Computed values

| Formula | Symmetry | Case | Theory | Remark | Result |
|---|---|---|---|---|---|
| vanadium(II) oxide (VO) | - | (112̄0)-oriented film, about 9 Å thick | DFT (PBEsol) | doubtful | density of states within about 0.2 eV of the Fermi level 0.650 states/eV per atom; spin polarisation near the Fermi level 21.90 %; largest spin moment on one atom 1.062 μB |
| SnZn2Sb2 | I4cm | (100) surface, 8.3 Å film | hybrid DFT (HSE06) | - | density of states within about 0.2 eV of the Fermi level 0.182 states/eV per atom |
| CaAgGe₂(010) surface | P2₁/m, no. 11 | 8.5 Å film | DFT (r2SCAN) | - | density of states within about 0.2 eV of the Fermi level 0.434 states/eV per atom |
| TaNb2Mo5 | I4/mmm | (100) surface, 6.7 Å film | DFT-LDA | - | density of states within about 0.2 eV of the Fermi level 1.115 states/eV per atom |
| BaPdIn(010) surface | C2/m, no. 12 | 7.1 Å film | DFT-LDA | - | density of states within about 0.2 eV of the Fermi level 0.557 states/eV per atom |
| Nb₃TiC₂Ge₂(112̄0) surface | P3m1, no. 156 | 7.9 Å film | r2SCAN+SOC | - | density of states within about 0.2 eV of the Fermi level 0.489 states/eV per atom |
| ScTiO | P4/nmm | - | DFT (PBEsol) | - | density of states within about 0.2 eV of the Fermi level 0.715 states/eV per atom; shear modulus (Hill average) 85.12 GPa; Young's modulus (Hill average) 216.5 GPa; elastic constant C11 248.5 GPa; elastic constant C12 108.8 GPa; elastic constant C13 119.0 GPa |
| Ca2BiAs | P4/mmm | - | WC | doubtful | density of states within about 0.2 eV of the Fermi level 0.395 states/eV per atom; mean Fermi velocity 8.709 10⁵ m/s |
| Ta2W3S10 | Cm | sheet, 1 layer | r2SCAN+D3(BJ) | - | density of states within about 0.2 eV of the Fermi level 0.301 states/eV per atom |
| ScTiGe₄(010) surface | Amm2, no. 38 | 3.7 Å film | DFT (r2SCAN) | - | density of states within about 0.2 eV of the Fermi level 0.434 states/eV per atom |
| In2Se | Cmcm | (001) surface, 12.0 Å film | DFT (r2SCAN) | - | density of states within about 0.2 eV of the Fermi level 0.195 states/eV per atom |
| Pd2Ni6N | Fm-3m | (111) surface, 16.9 Å film | hybrid DFT (HSE06) | - | density of states within about 0.2 eV of the Fermi level 0.749 states/eV per atom |
| SrCd₂(110) surface | Imma, no. 74 | 8.5 Å film | DFT-LDA | - | density of states within about 0.2 eV of the Fermi level 0.752 states/eV per atom |
| L12 Pd₃Cu | - | - | SOGGA | - | density of states within about 0.2 eV of the Fermi level 1.021 states/eV per atom |
| Ag4In5 | - | (100) film, about 10 Å thick, with Sn for the outermost In | DFT (PBEsol) | - | density of states within about 0.2 eV of the Fermi level 0.362 states/eV per atom |
| SrNiGe₂(001) surface | Cmcm, no. 63 | 4.2 Å film | N12 | - | density of states within about 0.2 eV of the Fermi level 0.762 states/eV per atom |
| ScNiAlN(100) surface | P4/nmm, no. 129 | 5.0 Å film | hybrid DFT (HSE06) | - | density of states within about 0.2 eV of the Fermi level 0.474 states/eV per atom |
| TaAlB(100) surface | Cmcm, no. 63 | 8.2 Å film | hybrid DFT (HSE06) | - | density of states within about 0.2 eV of the Fermi level 0.534 states/eV per atom |
| ScRuIn | P6̄2m, no. 189 | - | hybrid DFT (HSE06) | - | density of states within about 0.2 eV of the Fermi level 0.605 states/eV per atom |
| PdIn | - | (001)-oriented film, about 10 Å thick, with Sn for the outermost In | HSE12s | doubtful | density of states within about 0.2 eV of the Fermi level 0.307 states/eV per atom |
| Pt2Cu | - | (0001) film, about 13 Å thick, with Au for the outermost Pt | DFT-LDA | - | density of states within about 0.2 eV of the Fermi level 0.568 states/eV per atom |
| ZrNiGa(101̄0) surface | P6̄2m, no. 189 | 5.9 Å film | r2SCAN+SOC | - | density of states within about 0.2 eV of the Fermi level 0.959 states/eV per atom |
| BaMnCoP₂ | I4̄m2, no. 119 | - | hybrid DFT (HSE06) | - | density of states within about 0.2 eV of the Fermi level 0.349 states/eV per atom |
| Ti3WIr2 | P4/mmm | - | r2SCAN+rVV10 | - | density of states within about 0.2 eV of the Fermi level 0.611 states/eV per atom |